First-principles data

| formula | symmetry | case | functional | d<sub>min</sub>(Ar–Ru), q = +2 [angstrom] | d<sub>min</sub>(Ar–Ru), q = +1 [angstrom] |
|---|---|---|---|---|---|
| FeSi-type RuSi | P213 | interstitial Ar | r²SCAN | 2.19 | 2.20 |